| crystal | case | theory | remark | site-averaged magnesium effective coordination number | mean Mg bond distance [Å] | average Bader charge of Mg [e] | minimum Mg–oxygen vacancy separation [Å] | mean Δ(bond vector) far from dopants [Å] |
|---|---|---|---|---|---|---|---|---|
| unsupported (101) nanosheet comprising 6 cationic layers of t-ZrO$_2$ (P42/nmc) | 1 Mg on Zr sites and 1 O vacancy per 45 Å² cell, dopants in the innermost layers, clean surfaces, indices of the 3.6 × 3.6 × 5.2 Å bulk cell | r2SCAN+rVV10 | not checked against measurements; the doped film is only metastable | 5.9 | 2.182 | 1.72 | 4.23 | 0.13 |